Computed values

VASP (PBE) gives Si(111) with 1/3 ML each of As, H and Sb under +0.5% strain a surface grafting energy of -0.474 eV per site.